Calculated properties

With DFT (r2SCAN), we obtain for W at the Σ7 (321)[-111] symmetric tilt grain boundary in fcc Cu (substituting for Cu, 4.18 solute atoms per nm²) a closest W-Cu approach of 2.56 Å, a QTAIM (Bader) atomic charge of the W solute of 0.66 e and a dilation normal to the GB plane relative to the clean GB of 0.00 Å.